Formula & Space group & Functional & Resistivity at 300 K of a square wire 8 nm wide [μΩ cm] \\
\hline
δ-AuSn & P6$_{3}$/mmc, No. 194 & PBEsol & 23.9 \\